Calculated properties

Compound & Symmetry & System & Theory & Result \\
\hline
CaLa$_2$Mg & P4mm & - & MACE-MPA-0 (machine-learned potential) & E$_f$ -0.03 eV/atom \\
(110) Ge$_3$MoSi$_3$W$_2$ surface & I4mm & 9.2 Å thick film & HSE12s & computed band-gap energy 0.00 eV \\
(100) MoW surface & P4/nmm & 8.9 Å thick film & N12 & vacuum work function 4.43 eV \\
(010) wolframite-type gallium niobate surface & - & 11.1 Å thick film & SevenNet-l3i5 (machine-learned potential) & surface energy per unit area 0.94 J/m2 \\